When KCu2AsO4 (I222, no. 23) is calculated with HSE06, the computed band gap is 1.86 eV. When KRbCd2Ir2Cl12 (C2) (+1% uniaxial strain along [100]) is calculated with HSE06, the computed band gap is 3.81 eV.